DFT results

S2Sc3Si in Immm, No. 71 / r2SCAN / ρ(300 K) for 8 nm × 8 nm wire (r2SCAN, SOC-corrected where applicable): 28.2 uOhm cm / r2SCAN Drude scattering time τ of electrons at 300 K, including any SOC correction: 16.2 fs / Ziman resistivity ρ_e-ph at T = 77 K (r²SCAN plus SOC correction, if any): 1.55 uOhm cm / r2SCAN plasma energy including any spin-orbit correction: 4.18 eV / r2SCAN phonon-limited temperature coefficient of resistivity α at 300 K with any correction for spin-orbit coupling: 0.401 % per K / electrical resistivity anisotropy ratio (max/min): 1.20